DFT results

| Formula | Space group | Theory | Density [g/cm³] | Mean distance to the nearest neighbour [Å] | Lattice constant a [Å] | Lattice constant c [Å] |
|---|---|---|---|---|---|---|
| ZnSiCl6 | P3, No. 143 | DFT (r2SCAN) | 2.878 | 2.203 | 6.066 | 16.63 |